Simulation summary

Calculations on Hf3Mo3Sn2 (No. 155) ((11-20)-plane biaxial strain: -1.2%) with DFT-r2SCAN yield a N(E) within ~0.2 eV of E_F of 0.866 states/eV per atom, a strain energy of 3.961 meV/atom and a mean in-plane stress σ_∥ (positive = tensile) of -2.942 GPa.